{"formula": "BaSrPb", "sg": "P4/nmm", "xc": "PBEsol", "polycrystalline shear modulus in the Voigt-Reuss-Hill approximation [GPa]": 12.31, "Young's modulus (Voigt–Reuss–Hill average) [GPa]": 31.22, "single-crystal elastic constant C11 [GPa]": 39.51, "single-crystal elastic constant C12 [GPa]": 7.37, "single-crystal elastic constant C13 [GPa]": 16.77, "single-crystal elastic constant C33 [GPa]": 44.00}
{"formula": "Hf2ZrO", "sg": "Cc", "xc": "MACE-MPA-0 (machine-learned potential)", "polycrystalline shear modulus in the Voigt-Reuss-Hill approximation [GPa]": 60.05, "Young's modulus (Voigt–Reuss–Hill average) [GPa]": 160.4, "Poisson's ratio ν_H in the Hill approximation": 0.336, "polycrystalline longitudinal elastic wave velocity v_l [km s⁻¹]": 4.699, "isotropic aggregate V_S [km s⁻¹]": 2.337, "Debye temperature (elastic) [K]": 300.6}
{"formula": "ordered AlTe0.5Se0.5", "sg": "P-6m2", "xc": "PET-OMat-S+D3(BJ) (machine-learned potential)", "polycrystalline shear modulus in the Voigt-Reuss-Hill approximation [GPa]": 16.40, "Young's modulus (Voigt–Reuss–Hill average) [GPa]": 41.06, "single-crystal elastic constant C11 [GPa]": 80.70, "single-crystal elastic constant C12 [GPa]": 22.47, "single-crystal elastic constant C13 [GPa]": 9.88, "single-crystal elastic constant C33 [GPa]": 31.87}
{"formula": "Zr3CuN", "sg": "Cmcm", "xc": "PET-MAD-S 1.6 (machine-learned potential)", "polycrystalline shear modulus in the Voigt-Reuss-Hill approximation [GPa]": 72.32, "Young's modulus (Voigt–Reuss–Hill average) [GPa]": 182.0, "Poisson's ratio ν_H in the Hill approximation": 0.258, "polycrystalline longitudinal elastic wave velocity v_l [km s⁻¹]": 5.631, "isotropic aggregate V_S [km s⁻¹]": 3.215, "Debye temperature (elastic) [K]": 416.4}
{"formula": "Ag2HfSSe2", "sg": "C2/m", "xc": "MACE-MPA-0 (machine-learned potential)", "polycrystalline shear modulus in the Voigt-Reuss-Hill approximation [GPa]": 11.88, "Young's modulus (Voigt–Reuss–Hill average) [GPa]": 31.48, "Poisson's ratio ν_H in the Hill approximation": 0.325, "polycrystalline longitudinal elastic wave velocity v_l [km s⁻¹]": 2.629, "isotropic aggregate V_S [km s⁻¹]": 1.338, "Debye temperature (elastic) [K]": 154.0}
{"formula": "ZrPtNi3Pd", "sg": "Cm", "case": "Cm order with 42% unlike pairs", "xc": "PET-OMat-S (machine-learned potential)", "polycrystalline shear modulus in the Voigt-Reuss-Hill approximation [GPa]": 79.69, "Young's modulus (Voigt–Reuss–Hill average) [GPa]": 209.6, "maximum phonon frequency at Γ (simulation cell) [cm-1]": 365.0, "relative energy vs. R3m ordering [meV/atom]": -4.611, "Poisson's ratio ν_H in the Hill approximation": 0.315, "polycrystalline longitudinal elastic wave velocity v_l [km s⁻¹]": 5.106}
{"formula": "ScYAl2O6", "sg": "P-3m1", "xc": "MACE-MPA-0 (machine-learned potential)", "polycrystalline shear modulus in the Voigt-Reuss-Hill approximation [GPa]": 85.92, "Young's modulus (Voigt–Reuss–Hill average) [GPa]": 221.2, "single-crystal elastic constant C11 [GPa]": 252.6, "single-crystal elastic constant C12 [GPa]": 121.0, "single-crystal elastic constant C13 [GPa]": 138.4, "single-crystal elastic constant C33 [GPa]": 263.7}
{"formula": "SbAsTe3", "sg": "C2/m", "xc": "r²SCAN+D3(BJ)", "polycrystalline shear modulus in the Voigt-Reuss-Hill approximation [GPa]": 19.93, "Young's modulus (Voigt–Reuss–Hill average) [GPa]": 49.14, "Poisson's ratio ν_H in the Hill approximation": 0.233}
{"formula": "Sc4AgMg2In", "sg": "R-3m", "xc": "PET-OMat-S (machine-learned potential)", "polycrystalline shear modulus in the Voigt-Reuss-Hill approximation [GPa]": 26.25, "Young's modulus (Voigt–Reuss–Hill average) [GPa]": 68.64, "single-crystal elastic constant C11 [GPa]": 113.7, "single-crystal elastic constant C12 [GPa]": 40.43, "single-crystal elastic constant C13 [GPa]": 24.29, "single-crystal elastic constant C33 [GPa]": 129.7}
{"formula": "Zr3Ru3GeSi2", "sg": "P-62m", "xc": "SevenNet-0 (machine-learned potential)", "polycrystalline shear modulus in the Voigt-Reuss-Hill approximation [GPa]": 46.32, "Young's modulus (Voigt–Reuss–Hill average) [GPa]": 128.3, "single-crystal elastic constant C11 [GPa]": 254.4, "single-crystal elastic constant C12 [GPa]": 150.4, "single-crystal elastic constant C13 [GPa]": 166.8, "single-crystal elastic constant C33 [GPa]": 202.4}
{"formula": "SrCaSiO4", "sg": "Cmcm", "xc": "rigid-ion Morse (force field)", "remark": "doubtful: it relaxed to a cell whose proportions differ from the given one's by over 8%", "polycrystalline shear modulus in the Voigt-Reuss-Hill approximation [GPa]": 59.54, "Young's modulus (Voigt–Reuss–Hill average) [GPa]": 157.6, "Poisson's ratio ν_H in the Hill approximation": 0.323, "polycrystalline longitudinal elastic wave velocity v_l [km s⁻¹]": 7.170, "isotropic aggregate V_S [km s⁻¹]": 3.666, "Debye temperature (elastic) [K]": 537.6}
{"formula": "HfZrTaNbSn2", "sg": "Aem2", "xc": "PET-OMAD-S (machine-learned potential)", "polycrystalline shear modulus in the Voigt-Reuss-Hill approximation [GPa]": 34.01, "Young's modulus (Voigt–Reuss–Hill average) [GPa]": 93.72, "maximum phonon frequency at Γ (simulation cell) [cm-1]": 239.7, "relative energy vs. C2 ordering [meV/atom]": 0.537, "Poisson's ratio ν_H in the Hill approximation": 0.378, "polycrystalline longitudinal elastic wave velocity v_l [km s⁻¹]": 4.058}
{"formula": "Fe5Co4Mn", "sg": "P4/mmm", "xc": "MACE-MPA-0 (machine-learned potential)", "polycrystalline shear modulus in the Voigt-Reuss-Hill approximation [GPa]": 96.70, "Young's modulus (Voigt–Reuss–Hill average) [GPa]": 245.9, "single-crystal elastic constant C11 [GPa]": 256.3, "single-crystal elastic constant C12 [GPa]": 142.6, "single-crystal elastic constant C13 [GPa]": 142.0, "single-crystal elastic constant C33 [GPa]": 247.8}
{"formula": "Mo3Ir2NiSi3", "sg": "P3m1", "case": "in the unit cell of Mo3Co2NiSi3", "xc": "PET-OMat-S (machine-learned potential)", "polycrystalline shear modulus in the Voigt-Reuss-Hill approximation [GPa]": 26.88, "Young's modulus (Voigt–Reuss–Hill average) [GPa]": 78.30, "single-crystal elastic constant C11 [GPa]": 306.6, "single-crystal elastic constant C12 [GPa]": 289.6, "single-crystal elastic constant C13 [GPa]": 276.0, "single-crystal elastic constant C33 [GPa]": 420.7}
{"formula": "Ni5PtCu10", "sg": "Cmmm", "xc": "EAM (force field)", "polycrystalline shear modulus in the Voigt-Reuss-Hill approximation [GPa]": 68.80, "Young's modulus (Voigt–Reuss–Hill average) [GPa]": 179.1, "Poisson's ratio ν_H in the Hill approximation": 0.301, "polycrystalline longitudinal elastic wave velocity v_l [km s⁻¹]": 4.876, "isotropic aggregate V_S [km s⁻¹]": 2.599, "Debye temperature (elastic) [K]": 383.5}
{"formula": "MnFe5Co2", "sg": "I4/mmm", "xc": "PET-OMat-S (machine-learned potential)", "polycrystalline shear modulus in the Voigt-Reuss-Hill approximation [GPa]": 88.30, "Young's modulus (Voigt–Reuss–Hill average) [GPa]": 227.8, "single-crystal elastic constant C11 [GPa]": 270.1, "single-crystal elastic constant C12 [GPa]": 136.3, "single-crystal elastic constant C13 [GPa]": 137.1, "single-crystal elastic constant C33 [GPa]": 264.4}
{"formula": "Li3ScBi2", "sg": "P-3m1", "xc": "SevenNet-0 (machine-learned potential)", "polycrystalline shear modulus in the Voigt-Reuss-Hill approximation [GPa]": 17.99, "Young's modulus (Voigt–Reuss–Hill average) [GPa]": 47.20, "single-crystal elastic constant C11 [GPa]": 76.91, "single-crystal elastic constant C12 [GPa]": 32.89, "single-crystal elastic constant C13 [GPa]": 24.94, "single-crystal elastic constant C33 [GPa]": 60.82}
{"formula": "Ga7PAs4Sb2", "sg": "R3m", "case": "on the lattice of In7PAs4Sb2", "xc": "r2SCAN", "polycrystalline shear modulus in the Voigt-Reuss-Hill approximation [GPa]": 27.78, "Young's modulus (Voigt–Reuss–Hill average) [GPa]": 55.81, "single-crystal elastic constant C11 [GPa]": 56.43, "single-crystal elastic constant C12 [GPa]": 2.49, "single-crystal elastic constant C13 [GPa]": -2.09, "single-crystal elastic constant C33 [GPa]": 59.53}
{"formula": "ordered In0.8Al0.2P", "sg": "I-4m2", "xc": "PET-OMat-S (machine-learned potential)", "polycrystalline shear modulus in the Voigt-Reuss-Hill approximation [GPa]": 33.99, "Young's modulus (Voigt–Reuss–Hill average) [GPa]": 86.33, "single-crystal elastic constant C11 [GPa]": 114.6, "single-crystal elastic constant C12 [GPa]": 25.59, "single-crystal elastic constant C13 [GPa]": 47.68, "single-crystal elastic constant C33 [GPa]": 91.97}
{"formula": "BiSF", "sg": "P3m1", "xc": "r²SCAN+D3(BJ)", "polycrystalline shear modulus in the Voigt-Reuss-Hill approximation [GPa]": 21.28, "Young's modulus (Voigt–Reuss–Hill average) [GPa]": 55.47, "structural energy difference relative to the Pnma form [meV/atom]": 69.04, "Poisson's ratio ν_H in the Hill approximation": 0.303}
{"formula": "Ag2CdSiSSe3", "sg": "Cm", "xc": "r2SCAN", "polycrystalline shear modulus in the Voigt-Reuss-Hill approximation [GPa]": 15.27, "Young's modulus (Voigt–Reuss–Hill average) [GPa]": 41.95, "Poisson's ratio ν_H in the Hill approximation": 0.374, "polycrystalline longitudinal elastic wave velocity v_l [km s⁻¹]": 3.800, "isotropic aggregate V_S [km s⁻¹]": 1.707}
{"formula": "AgCuHgGeTe4", "sg": "I-4", "xc": "PET-OMAD-S (machine-learned potential)", "polycrystalline shear modulus in the Voigt-Reuss-Hill approximation [GPa]": 14.97, "Young's modulus (Voigt–Reuss–Hill average) [GPa]": 40.65, "single-crystal elastic constant C11 [GPa]": 61.86, "single-crystal elastic constant C12 [GPa]": 42.02, "single-crystal elastic constant C13 [GPa]": 41.74, "single-crystal elastic constant C33 [GPa]": 55.51}
{"formula": "ZrTaNi2Au2Al2", "sg": "P3m1", "xc": "PET-OMat-S (machine-learned potential)", "polycrystalline shear modulus in the Voigt-Reuss-Hill approximation [GPa]": 63.02, "Young's modulus (Voigt–Reuss–Hill average) [GPa]": 165.8, "single-crystal elastic constant C11 [GPa]": 235.3, "single-crystal elastic constant C12 [GPa]": 116.0, "single-crystal elastic constant C13 [GPa]": 100.0, "single-crystal elastic constant C33 [GPa]": 243.4}
{"formula": "MgNb2S4", "sg": "Imm2", "case": "under an applied pressure of 4 GPa", "xc": "PET-MAD-S 1.6 (machine-learned potential)", "polycrystalline shear modulus in the Voigt-Reuss-Hill approximation [GPa]": 23.68, "Young's modulus (Voigt–Reuss–Hill average) [GPa]": 65.94, "Poisson's ratio ν_H in the Hill approximation": 0.393, "polycrystalline longitudinal elastic wave velocity v_l [km s⁻¹]": 5.453, "isotropic aggregate V_S [km s⁻¹]": 2.293, "Debye temperature (elastic) [K]": 295.6}